DFT results

A dilute Cu impurity in Cr3B4 (Immm) was studied in DFT (r2SCAN) (remark: it replaces Cr), where its ΔH_sol at saturation equals 0.91 eV and its solute misfit volume equals 0.1 Å³ per solute atom. Within r2SCAN+rVV10 with HSE06 band edges, a Sb substitutional on Se (Sb_Se) in beta-indium monoselenide is found to have a number of unpaired electrons per defect of charge 0 of 1 and a number of unpaired electrons per defect of charge -1 of 0.00. Within r2SCAN+rVV10 with HSE06 band edges, Hg vacancy in Na4HgP2 (R-3m) (in the growth that favours it most) is found to have a defect formation energy at the valence band maximum (q = +2) of 0.82 eV, a defect formation energy at the valence band maximum (q = +1) of 0.76 eV, a defect formation energy at the valence band maximum (q = 0) of 1.47 eV, a defect formation energy at the valence band maximum (q = -1) of 2.81 eV and a defect formation energy at the valence band maximum (q = -2) of 4.37 eV. Within r2SCAN with HSE06 band edges, Ba2MgB2O6 (R-3m) (remark: only lower bounds) is found to have a Fermi-level limit for hole doping measured upward from the top of the valence band of 0.36 eV and an n-type pinning energy below the conduction band minimum of 1.85 eV. Within r2SCAN on a learned potential's paths, V_Ba migration in barium orthotitanate (P21/c) (ion charge: 2, path: the easiest that leads in all three directions) is found to have an energy barrier for 3D migration of 1.64 eV. Within hybrid DFT (HSE06), the In self-interstitial (In_i) in barium indate (Ima2) is found to have a (+3/+1) CTL above the VBM of 1.76 eV and a (+3/+1) CTL below the CBM of 0.42 eV. A dilute Mn impurity in Sn2Ag2Ba (I4/mmm) was studied in DFT (r2SCAN) (remark: it replaces Ag), where its ΔH_sol at saturation equals 0.16 eV, its solute misfit volume equals -0.3 Å³ per solute atom and its magnetic moment of the solute atom equals 4.2 μ_B. Within r2SCAN with HSE06 band edges, interstitial H in SrO2 (Pnma) (in equilibrium with the phases into which the crystal would decompose) (remark: further charges may be stable) is found to have a formation energy (EF = Eg/2) of -0.02 eV. Zr2Ca3O7(311) (Cmcm) (a half layer of O termination above 2 Ca, a half layer of O and O, from the bulk band edges) was studied in hybrid DFT (HSE06), where its ionization energy equals 6.2 eV. AlZn2SrGe(011) (Imm2) (Sr termination above Al) was studied in DFT (r2SCAN), where its E_vac − EF equals 2.0 eV. AlBa3O(111) (Pm-3m) (a half layer of O termination above Ba3Al) was studied in r2SCAN+rVV10, where its surface energy per unit area equals 0.7 J/m2. A Si substitutional on Al (Si_Al) in Al2GaAs3 (Cc) (4a (0.0, 0.25, 0.5)) was studied in DD-RSH-CAM, where its (+1/0) CTL above the VBM equals 2.12 eV and its (+1/0) CTL below the CBM equals 0.04 eV.